[RPBE] Cl migration along the Σ9 (114)[1-10] symmetrical tilt grain boundary in fcc Rh (remark: the same calculation in r2SCAN missed its lab check): Q ∥ [1-10] (incl. any defect formation) = 1.70 eV, Q ∥ [22-1] (incl. any defect formation) = 2.12 eV
[r²SCAN] Mo diffusion along the (21-31) twin boundary in hcp Ru (remark: this method missed its lab check): Q ∥ [-12-1-3] (incl. any defect formation) = 3.06 eV, activation energy including any defect formation (in the plane, perpendicular to [-12-1-3]) = 3.33 eV, activation energy in the easiest direction minus the bulk value = -2.20 eV, segregation-corrected activation energy difference, Q_gb + E_seg − Q_bulk (easiest direction) = -2.53 eV
[RPBE] Ta self-diffusion along the Σ7 (321)[-111] symmetric tilt grain boundary in bcc Ta (remark: the same calculation in r2SCAN missed its lab check): Q ∥ [1-45] (incl. any defect formation) = 2.48 eV